formula & system & method & remark & relative energy of the substitutional Pd–vacancy pair on Ir sites, referenced to the most stable Pd state there [eV] \\
\hline
Pd hopping along the Ir/TiN coincidence interface (Ir(111) ∥ TiN(111), Ti-terminated) & periodic interface cell with 16:13 surface cells, 13.9° between the lattices, TiN strain 0.8% × 0.8% & DFT (PBEsol) & the same calculation in r2SCAN missed its lab check; an idealized interface; metastable, as the host can rebuild around the defect & 1.50 \\